Calculated properties

amorphous SiO$_2$ with 4.1 OH/nm², Mo(CO)6 adsorbed on a full inhibitor layer of HCOOH (bound by HCOOH + OH* → CHO2* + H2O; 4.1 per nm²), less one molecule per cell,, 1.45 nm² of surface per supercell
functional: ωB97M-V//r2SCAN+rVV10
remark: not checked against measurements; one patch of a glass that a learned potential made; the slab has a lower form
molecular adsorption energy (negative if bound): -0.96 eV

InF$_3$(01$\bar{1}$2) surface, reaction In(C2H5)2* + F* + Zn(C2H5)2(g) → In(C2H5)3* + ZnF(C2H5)(g) at a top In atom (originally bonded to 6 F), periodic surface cell, 1.17 nm² in area
functional: HSE06-D3(BJ)//r2SCAN+rVV10
remark: not checked against measurements; a ligand is more a radical than an anion; a state may be metastable; electrons also move or pair; its electronic state is in doubt
reaction energy of the ligand's uptake: 2.29 eV

dissociation of AlCl₃(PH₃) into AlCl₂(PH₃) and Cl in the gas phase
functional: B2GP-PLYP-D3(BJ)//ωB97X-D3(BJ)
remark: not checked against measurements
bond dissociation energy at 0 K: 5.17 eV

reaction H$_2$O + SiH(OH)$_2$(NHSiH$_3$) → SiH$_3$(NH$_2$) + SiH(OH)$_3$ in aqueous solution, undissociated solutes at 1 mol L⁻¹ in pure water, no explicit solvent molecules
functional: ωB97M-V/SMD//B3LYP-D4
remark: checked against only a few measurements
Gibbs energy of reaction at 25 °C: -37.7 kJ/mol
electronic energy of reaction: -22.7 kJ/mol

InAs (space group F-43m) doped with 2.8×10²⁰ cm⁻³ Mg occupying 1.56% of the In sublattice, neutral dopants in a periodic supercell, undoped r2SCAN+rVV10 lattice parameters
functional: r²SCAN
remark: the same calculation in HSE06 missed its lab check
change from spin-orbit coupling in the optical effective mass (undoped host with as many holes in rigid bands): 21 %

a-In-Zn-O (cation ratio In:Zn = 1:1), O atom (bonded to 1 In and 2 Zn; 3.50 Å from the defect) at interstitial H (charge -1; as H on metal; nearest metals Zn at 1.7 Å, In at 1.8 Å, In at 3.1 Å, Zn at 3.1 Å and In at 3.3 Å)
functional: r²SCAN
remark: not checked against measurements; a learned potential made the glass; usually not the lowest form at this charge; includes a lasting rearrangement of the glass; without the cell's charged background, about 0.2 eV higher per unit of positive charge; with the core hole its sign may differ
initial-state O 1s binding-energy shift (relative to its element's mean in the defect-free film): -0.70 eV
initial-state O 1s binding-energy shift (relative to the same atom without the defect): 0.20 eV

amorphous InGaZnO4 of low density (5.53 g/cm³), Zn atom (neighbours O at 1.86, 1.88 and 1.89 Å; nearest metal Ga at 2.94 Å; 3.48 Å from the defect) at interstitial H (charge +1; as a hydroxyl; nearest metals Ga at 2.4 Å, In at 2.7 Å, Ga at 2.8 Å, Zn at 2.9 Å and In at 3.5 Å)
functional: LAK on r2SCAN geometries
remark: such values missed their lab check; a learned potential made the glass
quadrupole coupling C_Q of ⁶⁷Zn: 56.7 MHz
field-gradient asymmetry η: 0.18

the gas-phase dissociative ionization e⁻ + AuMe(CNMe) → Au(CNMe) + CH3⁺ + 2 e⁻, CNMe: methyl isocyanide
functional: PBE0-D3(BJ)//ωB97X-D3(BJ)
remark: not checked against measurements
thermochemical threshold energy at 0 K: 13.44 eV

the reactant complex of the gas-phase ligand exchange RhCl(PF3)2 + BH3 → RhH(PF3)2 + BH2Cl, singlet
functional: ωB97X-D3(BJ)
B-Cl distance (bond that the reaction forms): 3.62 Å
B-Cl Mayer bond order (bond that the reaction forms): 0.03

adsorbed AlCl on the Al/Rh-terminated (110) surface of RhAl, slab area 1.01 × 10⁻¹⁴ cm² per cell
functional: r2SCAN+rVV10//rev-vdW-DF2
remark: not checked against measurements
mean adsorption energy per adsorbate (negative if bound) (7.9 per nm²): -3.40 eV
mean adsorption energy per adsorbate (negative if bound) (8.9 per nm²): -3.25 eV

the gas-phase protolysis GeCl4 + N2H4 → GeCl3NHNH2 + HCl
functional: PBE0-D3(BJ)//ωB97X-D3(BJ)
reaction enthalpy at 298 K: 34.0 kJ/mol

interstitial W in amorphous Ti$_{35}$Al$_{15}$N$_{50}$, initial guess: largest voids, structure relaxed, mean across sites
functional: r²SCAN
remark: a learned potential made the glass
Bader charge of W (at rest): 1.15 e
Bader volume of W (at rest): 16.0 Å³
magnetic moment of W (at rest): 0.0 μB
distance from W to its nearest atom (at rest): 2.00 Å

SiClI$_3$(ads) → SiClI$_2$(ads) + I(ads) on TiSi(210) (Si termination, b < c < a setting)
functional: optB88-vdW//rev-vdW-DF2
remark: not checked against measurements; an adsorbate has partly split
reaction energy (each species adsorbed separately): -0.73 eV

gamma-InSe [R3m], B on Se's site, on the 3a site with 3 In neighbours at a mean 2.65 Å
functional: HSE06
emission width at 300 K (electron capture at charge 0): 0.32 eV

elementary step SiCl$_2$I* → SiClI* + Cl* on the Si-terminated (011) surface of MnP-type RhSi (axes b < a < c)
functional: rev-vdW-DF2
remark: not checked against measurements
reaction energy (each species adsorbed separately): -0.62 eV

bare W(110), C atom (bonded to H, N and C, and to 2 W of the surface) of intact adsorbed pyridine, coverage 0.88 per nm²
functional: r2SCAN on r2SCAN+rVV10 geometries
Bader charge of C (ground state): 0.08 e
Bader charge of C (with the core hole, counting its charge): -0.87 e
adsorbate's gain of Bader electrons with the core hole (which overstates the charge transfer): 0.80

monoclinic hafnium oxide, As replacing O (AsO), charge 0, spin 1/2, on the O site with 3 Hf at a mean 2.08 Å, about C1 symmetry, nucleus: As with 4 Hf at 2.46 to 2.79 Å and 3 O at 2.59 to 2.79 Å, part of the defect and with the most spin
functional: HSE06
remark: this charge is never the stable one; the isotropic part lacks core polarization; in a test radical the isotropic part was over 25% off the all-electron value
isotropic ⁷⁵As hyperfine coupling a: 34.4 MHz
axial ⁷⁵As hyperfine coupling b (A∥ = a + 2b): 228 MHz

free pair of neutral niobium and rhodium atoms, lowest-energy electronic solution found, classical scattering integral over the repulsive part of the pair potential, Nb impact on Rh at rest, energy as E$_{lab}$
functional: scalar-relativistic r2SCAN
remark: not checked against measurements
nuclear stopping cross section (at 190 eV): 420 eV Å²
nuclear stopping cross section (at 571 eV): 850 eV Å²
nuclear stopping cross section (at 1903 eV): 1670 eV Å²
nuclear stopping cross section (at 5708 eV): 2680 eV Å²

surface reaction Al(C$_2$H$_5$)$_3$_ads → Al(C$_2$H$_5$)$_2$_ads + C$_2$H$_5$_ads at the Al-terminated (001) surface of θ-CuAl$_2$
functional: harmonic transition-state theory on r2SCAN+rVV10//rev-vdW-DF2
remark: the same calculation in rev-vdW-DF2 missed its lab check on barriers; the saddle has no imaginary mode on a rigid slab
log10 of the forward rate constant in s⁻¹ (200 °C): 10.9
log10 of the forward rate constant in s⁻¹ (300 °C): 11.1
log10 of the forward rate constant in s⁻¹ (400 °C): 11.1
log10 of the backward rate constant in s⁻¹ (300 °C, per site at unit coverages): 9.4
log10 of the reaction probability per collision from the gas (300 °C): 0.0

clean (101) surface of anatase TiO$_2$, etch step *OH + *OH → *O + H2O(g) (H2O forming from OH and a neighbouring OH; once the site has reacted with 2 HF), periodic surface cell, 1.16 nm² in area
functional: r2SCAN+rVV10
remark: not checked against measurements; a better way to the gas may need less
desorption energy of the gaseous product: 0.82 eV

formation of cyclo[C(CHCH$_2$)CHCH(O)CHCHCH]* and H* from cyclo[C(CHCH$_3$)CHCH(O)CHCHCH]* on the Mo(111) facet
functional: rev-vdW-DF2
C-H distance in the transition state (breaking bond): 1.52 Å
magnitude of the transition state's imaginary frequency (rigid slab): 864 cm-1
net Bader charge on the adsorbate in the transition state: -2.09 e
zero-point correction to the forward barrier: -0.20 eV

a-In-Ga-O (cation ratio In:Ga = 3:1), O atom (bonded to 3 In at 2.06 to 2.14 Å), no defects, quench #2
functional: HSE06 on r2SCAN geometries
remark: such values missed their lab check; a learned potential made the glass
quadrupole coupling C_Q of ¹⁷O: -3.23 MHz

reaction HCl* → Cl* + H* on Mo/Si-terminated tetragonal MoSi2(110)
functional: rev-vdW-DF2
remark: not checked against measurements
reaction energy (each species adsorbed separately): -1.17 eV

amorphous In-Ga oxide (In:Ga = 1:2), O atom (bonded to 1 In and 2 Ga; 2.90 Å from the defect) at interstitial H (charge +1; as a hydroxyl; nearest metals Ga at 2.5 Å, In at 2.6 Å, In at 2.6 Å, In at 2.9 Å and In at 2.9 Å)
functional: r²SCAN
remark: not checked against measurements; a learned potential made the glass; includes a lasting rearrangement of the glass; without the cell's charged background, about 0.2 eV higher per unit of positive charge; with the core hole its sign may differ
initial-state O 1s binding-energy shift (relative to its element's mean in the defect-free film): 0.79 eV
initial-state O 1s binding-energy shift (relative to the same atom without the defect): 0.17 eV

β-gallium oxide [C2/m], Cr replacing Ga (CrGa), Ga site surrounded by 6 O atoms averaging 2.00 Å away, m$_{tot}$(q = +1) = 2 μB, m$_{tot}$(q = 0) = 3 μB
functional: r²SCAN
remark: such barriers missed their lab check, and real ones can be far lower
classical capture barrier from the configuration-coordinate curves (electron capture at charge +1): 0.50 eV
Marcus capture barrier (electron capture at charge +1): 0.62 eV

amorphous indium gallium zinc oxide with an atomic ratio of In:Ga:Zn = 1:1:2, Zn atom (bonded to 4 O at 1.93 to 2.05 Å), no defects, quench #3
functional: HSE06 on r2SCAN geometries
remark: such values missed their lab check; a learned potential made the glass
quadrupole coupling C_Q of ⁶⁷Zn: 22.1 MHz

otherwise H-covered Si(111), band of the umbrella of SiH3 bonded to Si (one mode per cell) at the reacting site after the step SiH4(g) → SiH3* + H* (at two neighbouring top atoms (bare Si and bare Si)), 1.2 nm² cell
functional: PBEsol
remark: not checked against measurements; the product may have lower forms; rough, from few k-points
infrared intensity (per cell, summed over both in-plane directions): 0.0 km/mol

clean (110)-oriented RuAl surface, surface Ru atom (bonded to H, 6 Al and 4 Ru; 0.1 Å above the adsorbate-free surface's top heavy atom; one of 2 alike) beside reacted SiH3(NiPr2) (split into C6H15NSi (on Al and Ru) and 2 × H (on Ru)), adsorbate coverage of 1.00 per nm²
functional: PBEsol ΔSCF on r2SCAN+rVV10 geometries
remark: its lab check passed, but had no case like this; its calibration, in a metal, may not carry over; other products may be lower
core-level Ru 3d5/2 binding energy (from the Fermi level, calibrated to one measured line): 278.69 eV

splitting of a free HfHF$_2$ molecule into neutral HfF$_2$ and H fragments
functional: r2SCAN-D4//ωB97X-D3(BJ)
remark: not checked against measurements; the spin-orbit correction may lower a closed shell slightly too much
bond dissociation energy at 0 K: 3.13 eV

amorphous As2Se3, reaction As-As + H2O → As-OH + H-As of one molecule with one As-As bond, at one 2.52 Å bond picked for a low transition state, with the attacked As bonded to 2 Se and 1 As, and the leaving As to 2 Se and 1 As at angles of 86° and 96° to the bond, in the product
functional: r2SCAN+rVV10
remark: a learned potential made the glass; other bonds change too
Bader charge of the attacked As: 0.97 e
Bader charge of the leaving As: 0.61 e
Bader charge of the molecule's O: -1.19 e
Bader charge of the transferred H: -0.22 e

an adlayer of atomic Pt on Si-terminated PtSi(011) (axes b < a < c), 1.58 nm² cell
functional: RPBE//rev-vdW-DF2
remark: not checked against measurements; lies above a mixture of thinner and denser layers in rev-vdW-DF2
mean formation energy per adsorbate (2.5 per nm², against Pt(s)): 0.07 eV

4H-silicon carbide, Ti replacing C (TiC), Wyckoff 2b site, 4-fold coordinated by Si, mean neighbour distance 1.88 Å
functional: DD-RSH-CAM
remark: this method missed its lab check on levels
zero phonon line (hole capture at charge +1): 1.67 eV
relaxation energy (hole capture at charge +1): 0.32 eV
mean phonon energy (hole capture at charge +1): 82 meV
lower bound on the Huang Rhys factor (hole capture at charge +1): 3.9
classical barrier to nonradiative capture (hole capture at charge +1): 1.44 eV
emission peak if radiative (hole capture at charge +1): 1.35 eV